DFT results

Compound & System & Method & Remark & log10 uptake-rate ratio, Mo(110) over AlN, at 550 °C (lower bound) & Upper bound of log_10(r_Mo(110)/r_AlN), r = uptake rate, at 550 °C \\
\hline
bare Mo(110) vs. AlN(0001) with θ(NH$_{2}$) = 0.75 and θ(NH$_{3}$) = 0.25 per top Al atom & initial uptake of MoCl5 after the inhibitor butanal (100 Pa; a layer with a one-molecule gap in each cell wherever it stays), partial pressure of the precursor: 10 Pa & transition-state theory on r2SCAN+rVV10 (no better than guessing on published processes) & this method missed its lab check on sticking probabilities; first steps on ideal surfaces, not a film's selectivity; the limits are for a further step that takes 1 s or no time; this approach missed its lab check on selectivity; uptake on AlN is rough; uptake on Mo(110) is rough & 2.4 & 3.8 \\